Within HSE06 on r2SCAN geometries, an In atom (bonded to 5 O; to 4 O without the defect; 3.68 Å from the defect) at interstitial H (charge -1; as a hydroxyl; nearest metals Ga at 2.4 Å, In at 2.6 Å, Ga at 2.7 Å, Zn at 2.8 Å and In at 3.3 Å) in a-InGaZnO4 (remark: such values missed their lab check, which had only other elements; a learned potential made the glass; it may ionize in a larger cell; metals trap two of the electrons, and in HSE06 such forms are almost never as stable as charge +1) is found to have a C_Q(¹¹⁵In) of -207 MHz.